At the r2SCAN+rVV10 level, monoclinic Sb2Te3 in C2/m shows a magnetization M of 0.00 μB per atom.
According to r2SCAN+U, orthorhombic CsCuO2 in Cmcm has a formation energy from the elements of -1.12 eV atom⁻¹.
According to r²SCAN, monoclinic Al2TiO5 in C2/c has a magnetization M of 0.00 μB per atom.
According to r²SCAN, tetragonal Hf3Au4Sn4 (101) in I-42m has an IP of 4.49 eV.
According to r²SCAN, MgCrTe2 in P-3m1 has a maximum local magnetic moment of 3.82 Bohr magnetons, a net magnetization of 0.47 T, a modulus of the electron spin polarization P(E_F) of 100 % and a ferromagnetic stabilization energy relative to the lowest competing magnetic order of 34.5 meV per magnetic atom.
At the r²SCAN level, beta-FeB in Pnma shows a r2SCAN full-QHA average linear CTE at 300 K of 7.6 ×10⁻⁶ K⁻¹ and a fraction of the positive contribution to thermal expansion canceled by modes with negative Grüneisen parameters at 300 K (r2SCAN) of 0.00 %. When it is measured, the linear thermal expansion coefficient is 9.5 10⁻⁶/K (approximate, up to about 100 C).
According to r²SCAN, tetragonal LiAgGa2Se4 (102) in I-4 has a surface energy γ of 0.44 J/m2.
According to r²SCAN, TlCuCd2Sb2Se6 in I-42m has a theoretical bandgap energy of 1.02 eV.
At the r²SCAN level, NaMgAlAs2 in P2/m (temperature: 300) shows a lattice contribution to the thermal conductivity at 300 K, maximized over direction (Boltzmann equation, r2SCAN functional) of 4.75 W/mK, a κ_L (avg., isotopically pure, 300 K, r2SCAN-BTE) of 3.20 W/mK, a 4-phonon to total scattering rate ratio for heat-carrying modes (phonon BTE, r2SCAN, 300 K) of 17.7 %, a MFP below which phonons contribute 50% of κ_lat at 300 K (r²SCAN, BTE) of 17.9 nm, a lattice thermal conductivity κ_a at 300 K from r2SCAN BTE calculations of 3.56 W/mK and a r2SCAN lattice thermal conductivity κ_L in the b direction at 300 K from the phonon Boltzmann equation of 4.75 W/mK.
At the r²SCAN level, orthorhombic HfTi2Mo3Si12 in C222 shows a shear modulus of elasticity of 146 GPa and an E-modulus of 345 GPa.
At the r²SCAN level, orthorhombic Na4NiPtO4 in Pmmm shows a magnetization M of 0.00 μB per atom.
At the r2SCAN+rVV10 level, orthorhombic K8Ag4InAl3As8 in Pccm shows a formation energy from the elements of -0.55 eV atom⁻¹.